DFT results

Compound & Space group & Functional & Remark & Energy of mixing from Cr3Pd2 and Fe3Pd2 in the I4/mmm structure [meV/atom] \\
\hline
CrFe5Pd4 & Cmmm & r2SCAN & doubtful: the cell and its end members may not have kept one structure & 30.23 \\